Formula, Space group, Method, Phonon free energy at 50 K [meV/atom], Phonon free energy at 100 K [meV/atom], Phonon free energy at 200 K [meV/atom], Phonon free energy at 298 K [meV/atom], Phonon free energy at 600 K [meV/atom], Phonon free energy at 1000 K [meV/atom]
CaMnO₃ (calcium manganate), "Pnma, #62", r2SCAN+U, 68, 68, 61, 47, -31, -190
MnGa₂F₆, "C2/c, #15", r2SCAN+U, 47, 44, 28, 3, -112, -323
RbCd(CO₃)F, "P6̄c2, #188", DFT-r2SCAN, 77, 73, 58, 35, -71, -263
FeCl3, P312, r2SCAN+U+rVV10, 34, 31, 13, -15, -143, -373
TaFeSi, "Pnma, #62", DFT-r2SCAN, 45, 43, 30, 7, -103, -306
Hf₂ZrGeO₈, "I4̄2m, #121", DFT-r2SCAN, 72, 71, 62, 47, -35, -197
PdIn₆Ga₂O₈, "Fm3̄m, #225", DFT-r2SCAN, 53, 50, 38, 17, -85, -278
Li₆MoN₄, "P4₂/nmc, #137", DFT-r2SCAN, 82, 82, 77, 67, 3, -136
Ti₂Ni₂Sn, "P4₂/mnm, #136", DFT-r2SCAN, 34, 31, 16, -11, -134, -357
Zn₂Te₃O₈, "C2/c, #15", DFT-r2SCAN, 61, 58, 46, 26, -72, -258
B1 yttrium antimonide, -, r2SCAN+rVV10, 23, 18, -6, -41, -193, -455
Ag₂HgSiS₄, "Pmn2₁, #31", DFT-r2SCAN, 35, 29, 5, -28, -173, -422